Task: estimate the HISS result for Si_2O≡Si dangling bond near the Si(001)/HfSiO4 interface (0.6 Å into the Si from interface 2, the lower (001) face of Si against HfSiO4, total charge 0, reaction: Si-H + HF → Si-F + H2) (remark: one path at one site in one model; an end point may not be fully relaxed; the path dips below its start; not checked against measurements).
Answer: ΔEIS relative to a lone neutral passivated DB and HF gas -0.13 eV

Task: estimate the DFT (r2SCAN) result for a Ga dangling bond (backed by two As and one O) near the interface of Al2O3 on Ga-terminated GaAs(001) (0.8 Å into the GaAs from interface 1, the upper cation-terminated (001) face of GaAs against Al2O3, total charge 0, reaction: among the atoms of Ga-H + HF, a step that breaks Ga-H, Al-O, Al-O, O-Al and F-H and forms Ga-O, O-Al, O-Al, Al-F, Al-F, Al-O, Al-O and H-H) (remark: one path at one site in one model; the start is hardly a minimum; not checked against measurements).
Answer: ΔEIS relative to a lone neutral passivated DB and HF gas 0.78 eV